When interstitial Ti in 4H-SiC (space group P63mc) (4H polytype, charge 0, spin 1, about Cs symmetry, nucleus: Si with 4 C at 1.79 to 1.99 Å and 1 Ti at 2.22 Å, 2.22 Å from the atom with the most spin, mean of 2 alike) is calculated with HSE06 hybrid DFT (remark: the ground state is unsure), the net spin on the atom (in its Voronoi cell) is 0.058 electrons, the net s spin on the atom (in its PAW sphere) is 0.002 electrons, the net p spin on the atom (in its PAW sphere) is 0.011 electrons and the net d spin on the atom (in its PAW sphere) is 0.019 electrons.

We ran DD-PBE0 on HSE06 geometries on the (Zn_Si–Cu_i) defect complex in Si-I (charge 0, spin 1/2, about Cs symmetry, nucleus: Si with 3 Si at 2.34 to 2.36 Å, 1 Cu at 2.53 Å and 1 Zn at 2.55 Å, with the most spin, mean of 2 alike) and found that its net spin on the atom (in its Voronoi cell) is 0.138 electrons.

When the (Mg_Hf–N_O) defect complex in monoclinic HfO2 (space group P21/c) (charge +2, spin 1/2, on the O site with 3 Hf at a mean 2.08 Å, about C1 symmetry, nucleus: Hf with 7 O at 2.04 to 2.25 Å, 3.06 Å from the atom with the most spin) is calculated with r2SCAN on HSE06 geometries, the net spin on the atom (in its Voronoi cell) is 0.012 electrons.

We ran HSE06 hybrid DFT on the (N_O–P_Si) defect complex in quartz (SiO2) (space group P3221) (charge -1, spin 1/2, about C1 symmetry, nucleus: Si with 4 O at 1.60 to 1.62 Å, 2.99 Å from the atom with the most spin) (remark: this charge is never the stable one) and found that its net spin on the atom (in its Voronoi cell) is 0.001 electrons, its net s spin on the atom (in its PAW sphere) is -0.001 electrons, its net p spin on the atom (in its PAW sphere) is -0.001 electrons and its net d spin on the atom (in its PAW sphere) is 0.001 electrons.